We ran DFT-r2SCAN on ordered In0.2Ga0.8N (space group I-4m2) and found that its low-frequency dielectric constant is 10.8.
We ran BEEF-vdW on TiMo3S6Te2 (space group P3m1) (on the lattice of ZrMo3S6Te2) and found that its magnetic moment per atom is 0.01 μB/atom.